Calculations on CoPS [Pmn21] with RPA@r2SCAN yield a total energy with respect to the Pca21 structure of 10.35 meV/atom.